Computed values

formula; symmetry; case; method; remark; defect concentration for a 10% reduction in lattice thermal conductivity at 300 K [cm^-3]; defect concentration for a 50% reduction in lattice thermal conductivity at 300 K [cm^-3]
4H-CSi; P63mc, no. 186; Cr atom occupying a C lattice site (Cr_C), 4H polytype, quasi-cubic C site, neutral charge state with 2 unpaired electrons, Cr relaxed off-site into an interstitial–vacancy-like pair, directionally averaged; r²SCAN + T-matrix and Boltzmann transport; "this method missed its lab check; leaves out scattering by the defect's spin or reorientation"; 2.3e+18; 4.2e+19
GaInO4Zn; R3m, no. 160; interstitial B (B_i), ordered structure, charge state +3, phonon-carrier scattering neglected, directionally averaged; r²SCAN + T-matrix and Boltzmann transport; "this method missed its lab check on dopants that give free carriers; the defect's scattering is probably a little low; the real, disordered material conducts heat much less well"; 9.7e+18; 1.8e+20
MgO; -; interstitial P (P_i), defect charge -1, carrier-phonon scattering not included; PBEsol (partly with r²SCAN force constants) + T-matrix and Boltzmann transport; "the same calculation in r2SCAN missed its lab check on dopants that give free carriers; the defect's scattering is probably a little low"; 1.1e+19; 1.5e+20